rhombohedral CuRhO2(01-12)/cubic Si(100); r2SCAN+rVV10; work of separation: 2.54 J/m²; shortest distance across: 1.71 Å; interface dipole: -0.169 eV
cubic CdSe(111)A/orthorhombic Ag2BaSnSe4(100), fit 2; r2SCAN+rVV10; work of separation: 0.695 J/m²; shortest distance across: 2.48 Å; interface dipole: 0.00126 eV